Calculated properties

Formula; Case; Functional; Remark; Shortest bond from adsorbate H to surface Ru [Å]
atomic H adsorbed on Ru(10-15) precovered with 8.9 O per nm²; 1.35 nm² cell; rev-vdW-DF2; the search may have missed a lower arrangement of the layer; 1.79